1. amorphous indium gallium zinc oxide with an atomic ratio of In:Ga:Zn = 1:4:1, O atom (bonded to 1 In and 2 Ga at 1.84 to 2.15 Å), melt-quench model no. 4, without defects: LAK on r²SCAN geometries (remark: such values missed their lab check; a learned potential made the glass) quadrupole coupling C_Q of ¹⁷O 5.39 MHz
2. CH3C(C)C(CH)CH3 adsorbed on Al/Ru-terminated RuAl(110): RPBE//rev-vdW-DF2 (remark: the same calculation in rev-vdW-DF2 missed its lab check) formation energy (against CH4(g) and H2(g)) 6.70 eV
3. reaction 2 NiCp(NO)(g) + 3 Al(CH3)3(g) → Ni2Al3(s) + 2 CpH(g) + HCN(g) + 2 CO(g) + 1/2 N2(g) + 6 CH4(g): ωB97M-V with measured sublimation enthalpies and rev-vdW-DF2's formation energy of the solid (remark: this method missed its lab check) reaction enthalpy at 298 K -9.39 eV
4. gas-phase abstraction by NH2 from Ni(tmeda)Cl2, giving Ni(CH3N(CH3)CH2CHN(CH3)CH3)Cl2 and NH3, tmeda: tetramethylethylenediamine: transition-state theory with Eckart tunneling on PBE0-D3(BJ)//ωB97X-D3(BJ) (remark: not checked against measurements; spin-contaminated) log10 of the rate constant in cm³ molecule⁻¹ s⁻¹ (100 °C, high-pressure limit) -24.6, log10 of the rate constant in cm³ molecule⁻¹ s⁻¹ (200 °C, high-pressure limit) -22.4, log10 of the rate constant in cm³ molecule⁻¹ s⁻¹ (300 °C, high-pressure limit) -20.9, log10 of the rate constant in cm³ molecule⁻¹ s⁻¹ (400 °C, high-pressure limit) -19.9